Calculated properties

Within r2SCAN, monoclinic Zn₃Mn₃O₈(111̄) surface (C2/m, monoclinic) (Mn₂O₄-terminated, with Zn beneath) is found to have a work function of 5.55 eV.